DFT results

WCr₃O₁₂ [Pm], under biaxial strain of +1.2% in the (001) plane; rev-vdW-DF2; longest distance from Cr to its first shell of neighbours: 1.594 Å; strain normal to the (001) plane: -1.637 %
Cr3SnO8 [C2/m], +2.25% biaxial strain in the (001) plane; LDA; longest distance from Cr to its first shell of neighbours: 1.955 Å; strain normal to the (001) plane: -2.902 %
YCr₅Fe₇ [Imm2], under biaxial strain of +2% in the (001) plane; PBEsol; longest distance from Cr to its first shell of neighbours: 2.651 Å; strain normal to the (001) plane: -1.406 %
CoCrO₄ [Cmcm], under biaxial strain of +0.8% in the (010) plane; PBE; longest distance from Cr to its first shell of neighbours: 1.723 Å; strain normal to the (010) plane: -0.655 %
NaCrO₂ [C2/m], under biaxial strain of -4.5% in the (001) plane; PBEsol; longest distance from Cr to its first shell of neighbours: 1.977 Å; strain normal to the (001) plane: 2.891 %
CrTaS₄ [Cmmm], +0.75% [010] uniaxial strain; PBEsol; longest distance from Cr to its first shell of neighbours: 2.393 Å; mean transverse strain: -0.108 %
KLaCrO₃ [C2], under biaxial strain of +2.4% in the (001) plane; PBEsol; longest distance from Cr to its first shell of neighbours: 2.013 Å; strain normal to the (001) plane: -0.972 %
Cr2SeTe [Amm2], -2.25% biaxial strain in the (100) plane; PBEsol; longest distance from Cr to its first shell of neighbours: 2.795 Å; strain normal to the (100) plane: 2.742 %
MoCrO₆ [Amm2], under biaxial strain of +1.2% in the (001) plane; PBEsol; longest distance from Cr to its first shell of neighbours: 1.777 Å; strain normal to the (001) plane: -1.412 %
CrTi₂HfN₄ [P2/m], under biaxial strain of +1.6% in the (001) plane; LDA; longest distance from Cr to its first shell of neighbours: 2.117 Å; strain normal to the (001) plane: -1.278 %
CrGa₄ [C2/m], under biaxial strain of +1% in the (001) plane; PBE; longest distance from Cr to its first shell of neighbours: 2.946 Å; strain normal to the (001) plane: -0.769 %
CrNbS₄ [Cmmm], -1% [001] uniaxial strain; PBEsol; longest distance from Cr to its first shell of neighbours: 2.348 Å; mean transverse strain: 0.239 %